First-principles data

B2GP-PLYP-D3(BJ)//ωB97X-D3(BJ) predicts that the gas-phase ion-pair formation e⁻ + Hdmpd → CH3C(CH)CH3⁺ (rearranged) + CH3CCH2⁻ + e⁻ (parent molecule: 2,4-dimethyl-1,3-pentadiene) (remark: not checked against measurements) has an Eth (thermochemical, 0 K) of 11.16 eV.